## wurtzite GaN in P63mc, Li on Ga's site next to Mg on Ga's site, charge -1, C1 but nearly Cs symmetry, local vibrational mode: the 5th highest of 5, in a phonon gap
r2SCAN results
remark: its lab check passed, but had no case like this; a nearby empty level may soften the modes too much
Δω_harm (⁷Li → ⁶Li at the defect): 12.9 cm⁻¹